Calculations on a Ga atom (bonded to 4 O at 1.82 to 1.89 Å) (the lower in coupling of 2 such) in amorphous ternary oxide containing indium and gallium in a mole ratio of 1 to 1 (defect-free, quenched sample 1) with HSE06 on r2SCAN geometries (remark: such values missed their lab check; a learned potential made the glass) yield a C_Q(⁷¹Ga) of -14.2 MHz. Calculations on a Ga atom (bonded to 4 O at 1.81 to 1.95 Å) in amorphous InGaZnO4 with a low mass density of 5.53 g cm⁻³ (defect-free, quenched sample 2) with r2SCAN with semicore states (remark: such values missed their lab check; a learned potential made the glass) yield a C_Q(⁷¹Ga) of 20.0 MHz. Calculations on a Ga atom (bonded to 4 O at 1.82 to 1.85 Å) in amorphous mixed oxide of indium, gallium and zinc in the atomic proportions 4:2:3 (defect-free, quenched sample 2) with HSE06 on r2SCAN geometries (remark: such values missed their lab check; a learned potential made the glass) yield a C_Q(⁷¹Ga) of 6.7 MHz. With r2SCAN, we obtain for a Ga atom (bonded to 4 O; 3.42 Å from the defect) at an O vacancy (charge +2; the missing O was bonded to 3 Ga; nearest metals Ga at 1.7 Å, Ga at 1.9 Å, Zn at 3.1 Å, Zn at 3.3 Å and Ga at 3.4 Å) in amorphous mixed oxide of indium, gallium and zinc in the atomic proportions 1:3:2 (remark: such values missed their lab check; a learned potential made the glass; includes a lasting rearrangement of the glass) a C_Q(⁷¹Ga) of -10.6 MHz and an asymmetry ηQ of the quadrupole coupling tensor of 0.86. With LAK on r2SCAN geometries, we obtain for a Ga atom (bonded to 4 O; 3.60 Å from the defect) at interstitial H (charge +1; as a hydroxyl; nearest metals Ga at 2.3 Å, Ga at 2.4 Å, Ga at 2.5 Å, Ga at 2.5 Å and Ga at 3.1 Å) in amorphous Ga-Zn oxide (Ga:Zn = 5:1) (remark: such values missed their lab check; a learned potential made the glass) a C_Q(⁷¹Ga) of -14.5 MHz. Calculations on a Ga atom (bonded to 5 O at 1.86 to 2.28 Å) in amorphous In-Ga-Zn oxide (In:Ga:Zn = 3:1:2) (defect-free, quenched sample 2) with r2SCAN (remark: such values missed their lab check; a learned potential made the glass) yield a C_Q(⁷¹Ga) of -17.0 MHz and an asymmetry ηQ of the quadrupole coupling tensor of 0.45. With LAK on r2SCAN geometries, we obtain for a Ga atom (bonded to 4 O; to 5 O without the defect; 3.61 Å from the defect) at an O vacancy holding one H (charge -1; as H on metal; the missing O was bonded to 3 Ga; nearest metals Ga at 1.1 Å, Ga at 1.6 Å, Ga at 2.5 Å, Ga at 3.1 Å and Ga at 3.4 Å) in Ga2O3 with an amorphous structure (remark: such values missed their lab check; a learned potential made the glass; metals trap two of the electrons, and in HSE06 such forms are almost never as stable as charge +1) a C_Q(⁷¹Ga) of 11.3 MHz. With r2SCAN, we obtain for a Ga atom (bonded to 4 O; 3.29 Å from the defect) at interstitial H (charge +1; as a hydroxyl; nearest metals In at 2.6 Å, In at 2.7 Å, In at 2.8 Å, In at 2.9 Å and In at 3.0 Å) in amorphous ternary oxide containing indium and gallium in a mole ratio of 3 to 1 (remark: such values missed their lab check; a learned potential made the glass; includes a lasting rearrangement of the glass; the sign means little, as η is near 1) a C_Q(⁷¹Ga) of 19.9 MHz and an asymmetry ηQ of the quadrupole coupling tensor of 0.95.